DFT results

compound	symmetry	case	functional	remark	result	measured
Co2Ni3Pd2Pt	Pmm2, no. 25	sheared by +4.5% between the [001] and [100] axes	PBEsol	-	density of states within about 0.2 eV of the Fermi level 1.433 states/eV per atom; spin polarisation near the Fermi level -73.63 %; largest spin moment on one atom 1.871 μB; energy relative to the unstrained cell 9.891 meV/atom; shear stress 5.750 GPa	-
AlCu2GaO4	P312, no. 149	-	HSE06	doubtful: it includes the strain energy of another functional's geometry	energy relative to the P-3m1 order -4.109 meV/atom	-
GaInS2	P6_3mc, no. 186	biaxially strained by +3% in the (0001) plane, cell otherwise fixed	PBE0@PBE	-	calculated smallest direct gap 1.982 eV	-
O2Zr	C2/m, no. 12	-	SCAN	doubtful: it includes the strain energy of another functional's geometry	formation energy -3.75 eV/atom	O2Zr (phase not stated): formation enthalpy -1100 kJ/mol, or -3.8 eV/atom (298 K)